DFT results

SrAu<sub>2</sub>GeO<sub>4</sub> (space group I222, No. 23), uniaxially strained by -1% along [010] by r²SCAN => average volume per atom 16.3 A^3/atom